Simulation summary

compound  space group  system  method  remark  substitution energy [eV]
SnInAg5  C2/c, #15  Al_In center, 1/4 substitution  DFT (LDA)  doubtful: it includes the strain energy of another functional's geometry  -0.17
Al3Ru2  I4/mmm, #139  As_Ru center, 1/10 substitution  DFT (PBEsol)  -  2.52
PtCoRh2La6  R3, #146  Ag_Rh center (next to 1 Co and 6 La), 1/8 substitution  PET-OMat-S (machine-learned potential)  -  1.40
Si3C  P-6m2, #187  N_C center, 1/8 substitution  BEEF-vdW  -  0.19
AlBa3Sb2O9  P-3m1, #164  S_O center (next to 2 Sb), 1/18 substitution  DFT (r2SCAN)  doubtful  3.90
LiNbO3-type TiZnO3  R3c, #161  Pb_Zn center, 1/8 substitution  DFT (r2SCAN)  -  2.23
ordered BaMg0.75Zn0.25  P4/mmm, #123  Ga_Zn center, 1/4 substitution  DFT (PBEsol)  -  -0.49
PdSi3P4  I-42m, #121  B_Si center (site 2 of 2), 1/12 substitution  DFT (PBEsol)  -  0.53
WHfSi  Pnma, #62  Co_Si center, 1/8 substitution  MACE-MPA-0 (machine-learned potential)  -  1.57
Sn3Mg  I4/mmm, #139  Ga_Sn center (site 2 of 2), 1/24 substitution  DFT (LDA)  doubtful: it includes the strain energy of another functional's geometry  -0.10
BeAs2  C2/c, #15  P_As center (site 2 of 5), 1/16 substitution  hybrid DFT (HSE06)  doubtful: it includes the strain energy of another functional's geometry  -0.04
ordered Cd0.4Hg0.6Se0.6Te0.4  Cm, #8  Br_Se center (site 3 of 3), 1/9 substitution  N12  doubtful  -0.27